Computed values

According to vdW-DF, the (110) surface of IrPdSi2 [Pmc21] (9.0 Å film) (remark: doubtful: it includes the strain energy of another functional's geometry) has an E_surf of 1.56 J/m2.
According to LDA, the (010) surface of Cd2HgTe3 [Imm2] (20.7 Å film) (remark: doubtful: it includes the strain energy of another functional's geometry) has an E_surf of 0.33 J/m2.
At the PET-OMat-S (machine-learned potential) level, a (112̄0)-oriented CoNiCu₆ surface [R3m] (5.0 Å slab) shows an E_surf of 1.86 J/m2.
At the r2SCAN+SOC level, a (110)-oriented Cs₂GeBr₆ surface [Fm3̄m] (3.8 Å slab) (remark: doubtful: it includes the strain energy of another functional's geometry) shows an E_surf of 0.13 J/m2.
According to r2SCAN+rVV10, the (110) surface of MgNbRuAl [F-43m] (4.4 Å film) (remark: doubtful: it includes the strain energy of another functional's geometry) has an E_surf of 2.04 J/m2.
At the PBEsol level, a (112̄0)-oriented Nb₄GeC₂Sb surface [P6̄m2] (4.9 Å slab) shows an E_surf of 2.25 J/m2.
At the PBEsol level, a (100)-oriented Na₂TlPO₄ surface [I4̄2m] (5.6 Å slab) shows an E_surf of 0.40 J/m2.
According to r²SCAN, a (100)-oriented SrPd₂Al surface [Pmmn] (8.6 Å slab) has an E_surf of 1.09 J/m2.